YZrAs (#129), substitutional Bi impurity at the As site (Bi_{As}), 1 out of 8
functional: DFT-LDA
D(E) averaged from about 0.4 eV below to about 0.4 eV above E_F: 0.824 states/eV per atom

Y4CNSe2 (#10)
functional: HSE
D(E) averaged from about 0.4 eV below to about 0.4 eV above E_F: 0.220 states/eV per atom

Sc4CSe3 (#65), neutral Sc-site vacancy (V_{Sc}) (13-fold site), 32-atom supercell, referenced to the pure elements
functional: r²SCAN
defect formation energy: 3.06 eV

Pd4Co3NiGe4 (I-42m)
functional: GGA-PBEsol
D(E) averaged from about 0.4 eV below to about 0.4 eV above E_F: 0.797 states/eV per atom
spin polarization near the Fermi level: -19.49 %
maximum spin magnetic moment on a single atom: 0.311 Bohr magnetons
PdNiGe–PdCoGe mixing energy (P4/nmm endmembers as reference): -6.230 meV atom⁻¹